Simulation summary

LAK predicts that Hf3GeO8 (space group Cmmm) (remark: doubtful) has a harmonic mean of the directional hole effective masses of 1.006 m₀.